Crystal  Space group  Functional  Result
Pb$_{3}$Ga$_{3}$Ge$_{2}$SbO$_{14}$  P321, #150  r2SCAN  mean Bader effective charge Q$_{B}$ of Pb 1.49 e; mean Bader effective charge Q$_{B}$ of Ga 1.97 e; mean Bader effective charge Q$_{B}$ of Ge 2.42 e; mean Bader effective charge Q$_{B}$ of Sb 3.08 e; mean Bader effective charge Q$_{B}$ of O -1.31 e
RbLiTlBi  R3m, #160  r2SCAN+rVV10  m$_{e}$* 0.27 m_0
MnRh$_{14}$Pt  P4/mmm, #123  r2SCAN  V/N 13.8 Å³ per atom
C$_{2}$H$_{6}$FeO$_{6}$  P2$_{1}$/c, #14  r2SCAN+U+rVV10  V/N 9.4 Å³ per atom
Rb$_{2}$SiS$_{4}$  C2/m, #12  r2SCAN+rVV10  hole effective mass along b 0.54 m_0; hole effective mass along a direction 9° from [10−1] 7.1 m_0; hole effective mass along a direction 17° from [101] 18 m_0
Pt$_{5}$GaSn  P4/mmm, #123  r2SCAN  electronic density of states N(E$_{F}$) with SO coupling 0.48 per eV per atom
La$_{2}$Rh$_{4}$GaAs$_{3}$  P-4m2, #115  r2SCAN  E$_{f}$ -1.04 eV/atom
Ba2Sb2O2Se3  C2/m  r2SCAN+rVV10  mean Bader effective charge Q$_{B}$ of Ba 1.52 e; mean Bader effective charge Q$_{B}$ of Sb 1.34 e; mean Bader effective charge Q$_{B}$ of O -1.34 e; mean Bader effective charge Q$_{B}$ of Se -1.02 e